DFT results

tetragonal Na2CaUS4 in I-4m2 / r2SCAN / largest spin magnetic moment in an atom-centered sphere: 1.92 μ_B
rhombohedral Mn in R3c / r2SCAN / largest spin magnetic moment in an atom-centered sphere: 3.60 μ_B / avg. spin splitting (VBM − 1 eV to VBM): 0.040 eV / avg. spin splitting (CBM to CBM + 1 eV): 0.033 eV / max. current spin polarization P_max: 0.0 % / altermagnetic stabilisation energy, min E_other − min EAM: 2.8 meV per magnetic atom; vs experiment: Mn (α (A12), I-43m): ordered moment = 0.5 μB (for Mn, 24g1 site)